Calculated properties

Formula	System	Functional	Remark	Mean Al–O back-bond ICOHP on the unmodified surface (bonds that stay intact, surface Al later lifted and bonded to 4 added Cl) [eV]	Bond-averaged ICOHP after modification between a lifted surface Al bound to 4 added Cl and the O neighbours to which it is still back-bonded [eV]
initially pristine α-Al2O3(1-102) after substitution of 2 Cl for each of 6.6 O atoms per nm²	simulation cell with a 1.22 nm² cross-section parallel to the surface	r2SCAN+rVV10	a rebuilt layer, which a real surface needn't reach; from a provisional projection	-4.89	-4.34